When Pt2NiGa [I4/mmm] is calculated with r²SCAN, the bulk modulus K is 217 GPa. We ran r²SCAN on Gd2Pt3AuGe4 [P-4m2] and found that its bulk modulus K is 136 GPa. We ran r²SCAN on FeCo2NiB4 [Pmm2] and found that its bulk modulus K is 295 GPa. When Gd2MgCu2 [P4/mbm] is calculated with r²SCAN, the bulk modulus K is 62 GPa. When V4Mo3Sn [Im-3m] is calculated with GGA-PBE, the bulk modulus K is 205 GPa. When ZrVGe [P4/nmm] is calculated with r²SCAN, the bulk modulus K is 158 GPa. When TaMo4Sb2 [I4/mmm] (no spin) is calculated with r²SCAN, the bulk modulus K is 82 GPa. When BeMnGeTe4 [I-4] is calculated with r2SCAN+rVV10, the bulk modulus K is 37 GPa. We ran r²SCAN on ThSn [Cmcm] (no spin) and found that its bulk modulus K is 78 GPa. We ran r²SCAN on CsCl-type VRu and found that its bulk modulus K is 250 GPa. When TlAuS [Pmma] is calculated with r2SCAN+rVV10, the bulk modulus K is 33 GPa. We ran GGA-PBE on C15 yttrium dialuminide and found that its bulk modulus K is 80 GPa. In the lab, it shows a bulk modulus of 80 GPa.